DFT results

hydroxylated (101) surface of α-cristobalite SiO2, 4.9 OH nm⁻², all single silanols, reaction O-Co(C5H5)* + N2H4 → O-Co(NHNH2)* + CpH (co-reactant's ligand exchange; following O-H* + CoCp2 → O-Co(C5H5)* + CpH; the grafted Co is bonded to one O and one OH of the surface), 1.63 nm² cell
functional: HSE06-D3(BJ)//r²SCAN+rVV10
remark: not checked against measurements; its electronic state is in doubt; the reference surface isn't in its lowest form
E_ads before reaction (negative = bound): -1.42 eV
reaction energy from separated reactants to separated products, best site found: 1.07 eV
reaction energy from separated reactants to adsorbed products, before desorption: -0.03 eV

Si3N4 layer on the (001) surface of silicon, N atom (bonded to 1 H at 1.02 Å and 2 Si at 1.72 to 1.74 Å; bonded to the added H; 0.1 Å into the amorphous Si3N4 from the interface) at interstitial H (charge +1; 0.9 Å into the amorphous Si3N4 from the interface) in a stack
functional: HSE06 ΔSCF
remark: atoms' shifts narrowly missed their lab check; one small model of the interface; a bond of the stack has broken
N 1s binding energy shift with respect to the same atom without the defect: 0.72 eV

the second intermediate in the aqueous cleavage of the Ti-O bond of TiF3-OSi(OH)3 (a cluster model of a silicate of Ti) by H3PO4, 3 further explicit waters, etchant at 1 mol/L, a path on which the metal first binds the new group; at this point: with the bond whole and a new group other than water on the metal
functional: B3LYP-D4/C-PCM
length of the Ti–O bond to the leaving group: 2.223 Å

an extra Ar atom in amorphous MoN, mean over cells, without zero-point energy
functional: RPBE on rescaled r²SCAN geometries
remark: not checked against measurements; the glass itself settled at a site, which makes this unsure; a saddle's energy may be too low, if the glass itself settled; a most stable site has a host atom moved to another place, and a lower one may have been missed; leaves out a cell with no converged saddle; for H in metallic glasses such barriers are mostly above the measured ones; a learned potential made the glass
activation energy for diffusion Qd: 4.66 eV

freestanding ZrO2 membrane with (111) faces and 6 cation layers, derived from the monoclinic P21/c polymorph, bare, doped with 2 Gd for Zr and 1 O vacancy per 49 Å² cell, dopants in the second cation layer
functional: one-shot HSE06 on r²SCAN+rVV10 orbitals and geometries
remark: the same calculation in r2SCAN+rVV10 missed its lab check
segregation energy (mid-film reference, negative values favorable): -0.590 eV per Gd

N2H4* → NH2NH* + H* on Mo(321) precovered with 3.6 N(CH3)2/nm², 1.11 nm² cell
functional: optB88-vdW//rev-vdW-DF2
remark: not checked against measurements
reaction energy for separately adsorbed reactants and products: -1.43 eV

hydroxylated monoclinic HfO2(-111), with 2.3 terminal OH, 2.3 bridging OH and 2.3 H2O per nm², reaction O-H* + MoO2Cl2 → O-MoO2Cl* + HCl (first ligand exchange), 1.31 nm² cell
functional: r²SCAN+rVV10
remark: other bonds change too; the saddle covers only part of the step
out-of-plane dipole moment change per cell from the starting surface to the transition state (outward positive): -0.71 e Å

monoclinic gallium oxide, Be_{Ga}-Li_{Ga} pair, charge 0, spin 1/2, on the Ga site with 4 O at a mean 1.84 Å and the Ga site with 4 O at a mean 1.84 Å, about C1 symmetry, nucleus: Be with 3 O at 1.61 to 1.65 Å, part of the defect, 3.09 Å from the atom with the most spin
functional: DFT-HSE06
isotropic hyperfine coupling constant for ⁹Be: 1.91 MHz
⁹Be anisotropic hyperfine parameter b (A∥ = a + 2b): -0.70 MHz
⁹Be nuclear quadrupolar coupling constant CQ: 1.70 MHz
nuclear quadrupole coupling asymmetry η: 0.45
spin density integrated over the atom's Voronoi cell: -0.003 electrons
s contribution to the site's PAW-sphere spin magnetisation: -0.001 electrons

rocksalt magnesium oxide, N_{O}-Sc_{Mg} pair, charge 0, C4v symmetry
functional: HSE06 at r²SCAN's lattice
N–Sc bond length at the defect: 2.000 Å

amorphous Si2N2O with 1.7 NH2, 3.4 OH and 3.4 NH per nm², etch step (*N)(*O)2Si(NH2) + HF(g) + NH3(g) → (*N)(*O)2SiF + NH3(g) + NH3(g) (HF replacing NH2, with NH3 as the proton's relay), at the Si that starts bonded to O at 1.63, O at 1.64, N at 1.71 and N at 1.72 Å, whose 1.71 Å bond breaks, 1.18 nm² cell
functional: r²SCAN+rVV10
remark: this method missed its lab check on barriers; a higher saddle may lie on the way; its edge-sharing tetrahedra may be unusually reactive; one patch of a glass that a learned potential made; one site of one small amorphous model; the saddle covers only a later part of the step; the saddle may be that of another motion; the surface is metastable, as it has a lower form
ΔE‡ measured from the separated reactants: -1.30 eV
ΔE_overall (maximum of later-state minus earlier-state energy, incl. desorption): 1.31 eV

gas-phase dissociation CrO2(NEtMe)2 → CrO2(NEtMe) + NEtMe
functional: PBE0-D3(BJ)//ωB97X-D3(BJ)
remark: not checked against measurements; the double hybrid and the other functionals disagree
ΔE_diss(0 K): 2.22 eV

amorphous In-Ga-O with In:Ga = 3:1, Ga atom (neighbours O at 1.84, 1.89, 1.96 and 2.04 Å; H at 1.69 Å; nearest metal In at 3.15 Å; 1.69 Å from the defect) at interstitial H (charge -1; as H on metal; nearest metals Ga at 1.7 Å, In at 2.0 Å, Ga at 2.6 Å, In at 3.6 Å and Ga at 3.7 Å)
functional: HSE06 on r²SCAN geometries
remark: such values missed their lab check; a learned potential made the glass; usually not the lowest form at this charge
⁷¹Ga NMR quadrupolar coupling parameter C_Q: 10.6 MHz
asymmetry parameter of the nuclear quadrupole interaction: 0.48

AlH2(Me-amd) on Al/Ru-terminated RuAl(110), Me-amd: N,N'-dimethylacetamidinate
functional: rev-vdW-DF2
d(Al_ads–Ru_surf), shortest: 2.49 Å
shortest aluminum-aluminum bond from adsorbate to surface: 2.94 Å
d(H_ads–Ru_surf), shortest: 1.67 Å
adsorbate Al–N bond length: 1.93 Å
length of the longest C-N bond within the adsorbed species: 1.44 Å
adsorbate Al–C bond length: 2.36 Å

amorphous indium gallium zinc oxide with an atomic ratio of In:Ga:Zn = 3:2:1, In atom (bonded to 5 O and 1 H; to 5 O without the defect; 2.17 Å from the defect) at interstitial H (charge -1; as H on metal; nearest metals In at 1.9 Å, In at 2.2 Å, In at 2.7 Å, In at 2.8 Å and Ga at 2.9 Å)
functional: HSE06 on r²SCAN geometries
remark: such values missed their lab check, which had only other elements; a learned potential made the glass; usually not the lowest form at this charge
¹¹⁵In NMR quadrupolar coupling parameter C_Q: -198 MHz

Sb_3 supported on non-terminated Si(100) with a p(2×2) buckled-dimer structure, unreacted with the surface
functional: r²SCAN+rVV10
remark: this method missed its lab check
heaped or upright minus flat-lying energy difference: 0.50 eV

CCHCHC on the (100) surface of iridium
functional: optB88-vdW//rev-vdW-DF2
remark: the same calculation in rev-vdW-DF2 missed its lab check
formation energy with CH4(g) and H2(g) as reference states: 3.78 eV